Computed values

With PBEsol, we obtain for TaRhO₄ (space group P2/c, #13) a hole mass (harmonic mean over directions) of 1.502 m_e, a shear modulus (Hill average) of 81.64 GPa, a Young's modulus (Hill average) of 219.3 GPa, a Poisson's ratio (Hill average) of 0.343 and a longitudinal speed of sound in a polycrystal of 6.213 km/s.
Calculations on P on the S site in MnCd₄S₄Se (space group I4̄, #82) (8.33% P) with r2SCAN yield a net spin moment of the cell of 14 μB and a largest spin moment on one atom of 4.352 μB.
With r2SCAN, we obtain for Zn on the In site (site 5 of 5) in Al₂In₅N₃As₄ (space group R3m, #160) (1 in 15) a density of states within about 0.4 eV of the Fermi level of 0.087 states/eV per atom.
With r2SCAN, we obtain for the Cu₂AgPd₃(101̄0) surface (space group P3̄m1, #164) (7.1 Å film) a surface energy of 1.6 J/m2.
Calculations on Hf2WTiC4 (space group R3m) with HSE06 yield a density of states within about 0.2 eV of the Fermi level of 0.165 states/eV per atom.
Calculations on a (001) film of MgZrN2 (about 11 Å thick ({11-20} on the underlying hexagonal axes), with Ca for the outermost Mg) with SCAN+rVV10 yield an ionization energy of 3.2 eV.
With HSE06, we obtain for a neutral In vacancy defect (site 2 of 2) in In₃YTe₄ (space group R3̄m, #166) (32-atom cell) a density of states within about 0.4 eV of the Fermi level of 0.139 states/eV per atom.
Calculations on PtNi7Ge8 (space group Cm) with r2SCAN+rVV10 yield a density of states within about 0.4 eV of the Fermi level of 0.304 states/eV per atom.
With HSEsol, we obtain for MoAl5 (space group R-3c) a density of states within about 0.4 eV of the Fermi level of 0.225 states/eV per atom.
Calculations on SrZn2AlSi (space group I4mm) with PBEsol yield a volume of 19 Å³/atom.
With HSE06, we obtain for a neutral Sb vacancy defect in a sheet of MnSbTe (36-atom cell) (remark: doubtful) a work function of 4.4 eV.
Calculations on the (100) surface of Y2MnAsO8 (space group I-4m2) (3.5 Å film) with HSE06 yield an electron affinity of 4.2 eV.
Calculations on the (11-20) surface of GaB3N3P (space group P3m1) (5.8 Å film) with HSE12s yield a theoretical smallest direct gap of 1.832 eV.
Calculations on a neutral S vacancy defect (site 3 of 4) in Cd₇S₄Se₃ (space group R3m, #160) (42-atom cell, from the pure elements) with PBEsol yield a formation energy of 2.7 eV.
Calculations on a neutral H interstitial in CuRu₆Ta₅ (space group Immm, #71) (24-atom cell, from the pure elements) with r2SCAN yield a formation energy of 0.6 eV.
With r2SCAN, we obtain for Hg on the In site (next to 5 In and 6 Pd) in InPd (space group C2/m, #12) (1 in 15) a lattice constant a of 13.16 Å, a lattice constant b of 4.425 Å, a lattice constant c of 7.600 Å, a mean distance from the doped site to its 11 nearest neighbours of 3.028 Å and a change in volume per atom of 0.086 %.
With HISS, we obtain for a neutral Ta vacancy defect (next to 8 Ta) in Ta₅Ti₂ (space group I4/mmm, #139) (35-atom cell) a density of states within about 0.4 eV of the Fermi level of 0.974 states/eV per atom.
Calculations on Si on the Ge site in PtPd₃Ge₂ (space group C2/c, #15) (1 in 8) with PBEsol yield a lattice constant a of 7.581 Å, a lattice constant b of 12.72 Å, a lattice constant c of 5.370 Å, a mean distance from the doped site to its 9 nearest neighbours of 2.545 Å and a change in volume per atom of -0.615 %.
With r2SCAN+SOC, we obtain for the (001) surface of BaCa2Sn (space group Cmcm) (9.0 Å film) (remark: doubtful: it includes the strain energy of another functional's geometry) a surface energy of 0.6 J/m2.
With r2SCAN+SOC, we obtain for a neutral S vacancy (site 3 of 4) in Bi5S7 (space group C2/m) (36-atom cell) a density of states within about 0.4 eV of the Fermi level of 0.218 states/eV per atom.
With PET-OMat-S (machine-learned potential), we obtain for the (10-10) surface of Nb6C5N (space group P-31m) (9.2 Å film) a surface energy of 3.0 J/m2.
With HISS, we obtain for V₂PtTe₆ (space group C2/m, #12) a net magnetic moment of 0.4 μB/atom.
Calculations on the (001) surface of ZrTiSn (space group I4/mmm) (7.8 Å film) with PBEsol+SOC (remark: doubtful: it includes the strain energy of another functional's geometry) yield a surface energy of 1.4 J/m2.
With PET-OMat-S+D3(BJ) (machine-learned potential), we obtain for AlGa₂Ag₃S₆ (space group I4̄, #82) a bulk modulus of 69 GPa.